DFT results

[GW (G0W0@HSE06)] gold aluminum sulfide (AuAlS2) (C2/c, No. 15), biaxial ε_∥ = -1.5%, (001) plane: calculated band gap = 1.51 eV
[optB88-vdW] strontium silver tin phosphide (Sr3Ag2Sn2P4) (P-3m1, No. 164) (remark: doubtful: it includes the strain energy of another functional's geometry): formation energy = -0.55 eV per atom
[HSE] HfTa3Cr8 intermetallic (P-4m2, No. 115): elastic constant C33 = 334.3 GPa, elastic constant C44 = 104.3 GPa, Poisson's ratio (Hill average) = 0.356, longitudinal speed of sound in a polycrystal = 5.674 km/s, transverse speed of sound in a polycrystal = 2.683 km/s, elastic Debye temperature = 375.6 K
[SG4] hafnium tantalum vanadium carbide (Hf2Ta3VC6) (P3m1, No. 156): calculated band gap = 0.00 eV
[r²SCAN] TaNbN2 (Fmmm): density of states within about 0.4 eV of the Fermi level = 0.624 states/eV per atom, highest zone-centre vibration of the computed cell = 677.2 cm⁻¹
[rev-vdW-DF2] Cs2K2AgAuSb2 (P-1): mean electron effective mass = 0.34 electron masses
[r²SCAN] BaSrB2Se5 (P1), on the lattice of BaSrB2S5 (remark: without LO-TO splitting): highest zone-center phonon frequency = 822 cm⁻¹
[MACE-MPA-0 (machine-learned potential)] yttrium hafnium oxide (Y2HfO3) (I4/mmm, No. 139): shear modulus (Hill average) = 47.92 GPa, Young's modulus (Hill average) = 131.6 GPa, elastic constant C11 = 235.2 GPa, elastic constant C12 = 137.0 GPa, elastic constant C13 = 138.3 GPa, elastic constant C33 = 264.6 GPa